Computed values

MgNiO2 in P4/mmm
functional: r2SCAN+U, at 300 K with vibrations
finite-temperature volume V at 300 K (r²SCAN+U, vibrations included): 9.31 A^3/atom

Tm2Mo2O7 in P1
functional: r2SCAN+U, at 300 K with vibrations
finite-temperature volume V at 300 K (r²SCAN+U, vibrations included): 12.28 A^3/atom